First-principles data

| compound | system | method | length of the new B-N bond in the product [Å] |
|---|---|---|---|
| NH₂/NH-terminated β-Si₃N₄(0001) (6.0 and 6.0 nm⁻², respectively) | reaction N-H* + BMe3 → N-BMe2* + CH4 (first ligand exchange), slab area 1.50 nm² per cell | r2SCAN+rVV10 | 1.41 |